First-principles data

Task: estimate the HSE06 result for Ge on Zr's site next to Nb on Zr's site in monoclinic ZrO2 (space group P21/c) (charge 0, spin 1/2, about C1 symmetry, nucleus: Nb with 7 O at 1.94 to 2.30 Å, part of the defect, 3.88 Å from the atom with the most spin) (remark: not checked against measurements; this charge is never the stable one).
Answer: quadrupole coupling eQVzz/h of ⁹³Nb -75.5 MHz and field-gradient asymmetry η 0.22

Q: What does PBEsol on HSE06 geometries give for a pair made of a niobium substitutional on hafnium and a fluorine substitutional on oxygen (Nb_Hf–F_O) in monoclinic hafnium(IV) oxide (space group P2₁/c) (charge 0, spin 1, on the O site with 3 Hf at a mean 2.08 Å, about C1 symmetry, nucleus: Nb with 6 O at 2.09 to 2.27 Å and 1 F at 2.22 Å, part of the defect and with the most spin) (remark: not checked against measurements)?
A: The quadrupole coupling eQVzz/h of ⁹³Nb is -45.8 MHz.